Q: What does r2SCAN meta-GGA give for eta-carbide-type Ti$_4$Ni$_2$O?
A: The net moment is 0.44 μB per atom.

Task: estimate the r2SCAN meta-GGA result for La$_3$Al$_2$Ge$_2$ [Immm].
Answer: net moment 0.00 μB per atom